First-principles data

[r²SCAN molecular dynamics] bare buckled-dimer Ge(100)-p(2×2) + Br (6.3 nm⁻²), recoil ejection of Br from the surface, 3.941 eV Br recoil perpendicular to and away from the surface, outermost site, 1 Br–Ge surface bond, cell area 1.28 nm², 0 K, one run: pull-back force on Br at 17.28 fs = 2.10 eV/Å, pull-back force on Br at 38.39 fs = 1.84 eV/Å, pull-back force on Br at 64.73 fs = 1.42 eV/Å, pull-back force on Br at 98.61 fs = 0.66 eV/Å, pull-back force on Br at 134.61 fs = 0.32 eV/Å